Computed values

Compound & Symmetry & Theory & Remark & Result \\
\hline
CoFe3P4O16 & Pm & r²SCAN+U shifted to the HSE06 gap & - & refractive index at 589 nm (along b) 1.88; refractive index at 589 nm (at 29° from a) 1.92; refractive index at 589 nm (at 30° from c) 2.06 \\
Mg2CrO4 & C2/c & r²SCAN+U & - & site moments (Cr) 1.71 μB \\
NbYAsO & P4/nmm & r²SCAN & - & energy of formation -2.12 eV/atom \\
SnNi2Hf2 & P4/mbm & r²SCAN & metallic, and in good metals electrons carry most of the heat & bulk over shear modulus 2.08; longitudinal sound speed 4.63 km/s; transverse sound speed 2.51 km/s; mean sound speed 2.80 km/s; Debye temperature 326 K; minimum lattice thermal conductivity 0.82 W/(m K) \\
CrFe2Ni5 & I4/mmm & r²SCAN & - & elastic constant (C11) 336 GPa; elastic constant (C12) 79.4 GPa; elastic constant (C13) 153 GPa; elastic constant (C33) 293 GPa; elastic constant (C44) 138 GPa; elastic constant (C66) 59.3 GPa \\
GaAu6Ca & P4/mmm & r²SCAN & - & electrons per atom (filled shells, Au 5d) 9.7; band centre from the Fermi level (filled shells, Au 5d) -4.60 eV; electrons per atom (filled shells, Ga 4s) 1.5; band centre from the Fermi level (filled shells, Ga 4s) -6.65 eV; electrons per atom (filled shells, Ga 4p) 2.4; band centre from the Fermi level (filled shells, Ga 4p) -4.18 eV \\
VZrSe4 & C2/m & r²SCAN+rVV10 & - & log moment slope with log volume 0.26; hydrostatic bulk modulus 29.9 GPa \\
Rb2Zn3PtF12 & R-3m & r²SCAN & - & cohesive energy with spin-orbit coupling 3.64 eV/atom \\